DFT (r2SCAN) run on Pb3InZr5 (P63/mcm) finished: enthalpy of formation = -0.41 eV/atom
r²SCAN+rVV10 run on BiAu2K (P4/nmm) finished: enthalpy of formation = -0.20 eV/atom
r²SCAN+U run on MnKO4 (Pnma), treated as non-magnetic finished: enthalpy of formation = -1.36 eV/atom; vs observed: MnKO4 (Pnma): formation enthalpy = -813.4 kJ/mol (298 K)
r²SCAN+rVV10 run on GaGdCs2Se4 (Fddd) finished: enthalpy of formation = -1.33 eV/atom